First-principles data

At the PBEsol level, the (100) surface of Si7C (I-42m) (5.2 Å film) shows a surface energy of 1.53 J/m².
According to r2SCAN, Gd substituting for Sr (4-fold site) in SrHfO3 (Cmcm) (1 in 8) (remark: doubtful) has a net spin moment of the cell of 6.749 μB and a largest spin moment on one atom of 6.689 μB.
At the PET-MAD-S 1.6 (machine-learned potential) level, Cd₄SeSPo₂ (No. 82) shows a bulk modulus of 43 GPa.
At the mTASK level, a (100)-oriented surface of barium zirconium tungsten nitride BaZrWN₄ (No. 11) (10.9 Å thick film) shows an electron affinity of 1.47 eV.
According to r2SCAN, a Fe_Si⁰ center (next to 1 Fe, 6 Mn and 6 Si) in manganese iron silicide Mn₃FeSi₄ (No. 146) (supercell size: 32 atoms, reference: pure elements) has a formation energy of 1.37 eV.
According to PBEsol, a Cr_Mg center in magnesium aluminum oxide (No. 141) (1 out of 4) has a net spin moment of the cell of 4 μB and a largest spin moment on one atom of 3.501 μB.
According to PBEsol, Rb substituting for K in KCdCO3F (P-6c2) (1 in 6) has a substitution energy of 0.03 eV.
According to r2SCAN, a V_Ga⁰ center (14-fold site) in ScRh₄Ga₃ intermetallic (No. 166) (calculated in a cell of 32 atoms) has a density of states within about 0.4 eV of the Fermi level of 0.226 states/eV per atom.
At the r²SCAN+rVV10 level, a neutral Cl interstitial in CsCaMnCl6 (C2) (27-atom cell) shows a net spin moment of the cell of 11 μB and a largest spin moment on one atom of 3.744 μB.
According to LDA, the indium chromium oxide InCrO₂ (No. 166) has a mean Fermi velocity of 2.234 10⁵ m/s, a spin polarisation near the Fermi level of 63.22 % and a largest spin moment on one atom of 2.974 μB.
According to r2SCAN, a V_Zr⁰ center (next to 2 Y and 10 Zr) in YZr₁₁ intermetallic (No. 191) (calculated in a cell of 36 atoms) has a mean outward shift of the defect site's first shell of neighbours of -0.001 Å and a largest shift of a host atom of 0.086 Å.
At the PBEsol level, HfZr4N (P-1) (remark: doubtful: it relaxed to a cell whose proportions differ from the given one's by over 8%) shows a formation energy of -0.67 eV per atom.
At the HSE06 level, InGaS3 (Cc) shows a volume of 24.9 Å³ per atom.
According to r2SCAN, a (112̄0)-oriented surface of CoPd₃Ni₃ intermetallic (No. 160) (5.2 Å thick film) has a surface energy of 1.87 J/m².
At the HSE06 level, a Cd_Tl center in thallium palladium mercury chloride Tl₂PdHg₂Cl₈ (No. 12) (1 out of 4) (remark: doubtful) shows a net spin moment of the cell of 1 μB and a largest spin moment on one atom of 0.684 μB.
According to r²SCAN+D3(BJ), a (100)-oriented surface of Cs₂ReFBr₅ (No. 107) (7.5 Å thick film) (remark: not the ground state) has a largest spin moment on one atom of 1.621 μB.
According to MACE-MPA-0 (machine-learned potential), TaMo₅Mn₂Ru₄ intermetallic (No. 107) has a shear modulus (Hill average) of 61.24 GPa, a Young's modulus (Hill average) of 167.7 GPa, a highest zone-centre vibration of the computed cell of 208.8 cm⁻¹, a Poisson's ratio (Hill average) of 0.369, a longitudinal speed of sound in a polycrystal of 5.136 km/s and a transverse speed of sound in a polycrystal of 2.339 km/s.
According to PBEsol, a Si_Pt center in NiAs-type PtSn (No. 194) (1 out of 16) has a density of states within about 0.4 eV of the Fermi level of 0.399 states/eV per atom.
At the r²SCAN+D3(BJ) level, a (110)-oriented surface of ZrV₄Ru₅ intermetallic (No. 123) (8.4 Å thick film) shows a density of states within about 0.2 eV of the Fermi level of 0.850 states/eV per atom.
According to r2SCAN, a N_C center (site 1 of 2) in zirconium titanium carbide ZrTi₅C₆ (No. 12) (1 out of 18) has a substitution energy of -2.20 eV.
According to mBEEF, In₄Al₃As₄Sb₃ (No. 160) has a calculated gap between filled and empty levels of 0.000 eV.
At the N12 level, the barium lutetium tungsten oxide Ba₂LuWO₆ (No. 225) shows a density of states within about 0.2 eV of the Fermi level of 0.322 states/eV per atom.
At the PBEsol level, Sc₄RhPd₂Au intermetallic (No. 166) shows a density of states within about 0.2 eV of the Fermi level of 0.654 states/eV per atom, a shear modulus (Hill average) of 41.86 GPa, a Young's modulus (Hill average) of 113.2 GPa, an elastic constant C11 of 186.6 GPa, an elastic constant C12 of 103.9 GPa and an elastic constant C13 of 93.98 GPa.
According to r2SCAN, a Ga_Sb center in yttrium zirconium antimonide YZrSb (No. 139) (1 out of 10) has a lattice constant a of 4.269 Å, a lattice constant c of 16.61 Å, a mean distance from the doped site to its 9 nearest neighbours of 3.013 Å and a change in volume per atom of -0.595 %.